DFT results

BEEF-vdW run on monoclinic YScAlIn₃Te₆ [C2, #5], C2 order with 47% unlike pairs (remark: doubtful: it includes the strain energy of another functional's geometry) finished: energy relative to the C2 ordering with 40% unlike pairs = 11.45 meV atom⁻¹